Calculated properties

calcium chloride in Fm-3m | r2SCAN+rVV10 | heat of formation: -2.8 eV/atom; vs measured: CaCl2 (Pnnm): formation enthalpy -795 kJ/mol (standard enthalpy, from Born-Haber cycle data)
AlB5P6 in Cm | TPSS (remark: doubtful: it includes the strain energy of another functional's geometry) | heat of formation: -0.3 eV/atom
TiWSi4 in Amm2 | SevenNet-0 (machine-learned potential) | heat of formation: -0.4 eV/atom
Cd4PbSe5 in C2/m | r2SCAN | heat of formation: -0.7 eV/atom
AgLuSb4O12 in P-1 | vdW-DF-C09 (remark: doubtful: it includes the strain energy of another functional's geometry) | heat of formation: -1.5 eV/atom
LiPbAlP2 in Pmmm | r2SCAN (remark: doubtful: it includes the strain energy of another functional's geometry) | heat of formation: -0.1 eV/atom
CdNSe3 in C2/m | LDA | heat of formation: 0.2 eV/atom
Sc2GaY3N6 in Cm | optB88-vdW | heat of formation: -1.7 eV/atom
AgCuSn2 in P-3m1 | PBE (remark: doubtful: it includes the strain energy of another functional's geometry) | heat of formation: 0.0 eV/atom
PbGeSi2O8 in P3m1 | SCAN (remark: doubtful: it includes the strain energy of another functional's geometry) | heat of formation: -1.9 eV/atom
AuIn2Bi2 in I4mm | PBE+D3(BJ) | heat of formation: 0.0 eV/atom
WNbCO in Pmma | SCAN (remark: doubtful: it includes the strain energy of another functional's geometry) | heat of formation: -0.6 eV/atom